First-principles data

Formula & Symmetry & Case & Theory & Remark & Result \\
\hline
Mg6AlSn & Amm2 & - & TM & - & volume per atom 21.1 Å³/atom \\
BiIn$_{2}$Ni$_{4}$Ti$_{4}$Sb & I-4 & -1% biaxial strain in the (001) plane & DFT (PBEsol) & - & volume per atom 16.9 Å³/atom \\
Bi$_{2}$ZnF$_{8}$ & C2/m & - & HSE06 hybrid DFT & - & E$_{form}$ -2.45 eV per atom \\
CaBa & Cmmm & - & DFT (PBEsol) & without LO-TO splitting & top zone-centre optical mode 123 1/cm \\
Ir$_{6}$WTi & P4/mmm & - & PET-OMat-S (machine-learned potential) & - & E$_{form}$ -0.56 eV per atom \\
Zn$_{3}$HgSeTe$_{3}$ & R3m & - & r²SCAN+D3(BJ)-ATM & - & m$_{e}$* 0.06 m_e \\
CsRbZn2I6 & Cm & - & SevenNet-l3i5 (machine-learned potential) & - & bulk modulus K 5 GPa \\
Hg$_{4}$MgSe$_{4}$Te & I-4m2 & +3.6% biaxial strain in the (001) plane, other dimensions held & DFT (PBEsol) & without LO-TO splitting & top zone-centre optical mode 244 1/cm \\